Compound & Case & Functional & Remark & ΔE_overall per atom removed [eV] \\
\hline
fluorinated monoclinic HfO2(-111), with 18.3 F per nm² & reaction Hf* + 4 F* + 4 iPrOH(g) → Hf vacancy + Hf(OiPr)4(g) + 4 HF(g) at a top Hf atom (originally bonded to 6 F; already out on the surface, 6.3 Å from its lattice site), in a rebuilt form of the surface, 1.31 nm² cell & rev-vdW-DF2//r²SCAN+rVV10 & r2SCAN+rVV10 missed its lab check on which materials etch; the surface has many rebuilt forms, and lower ones may exist; the surface is metastable, as it has a lower form & 3.69 \\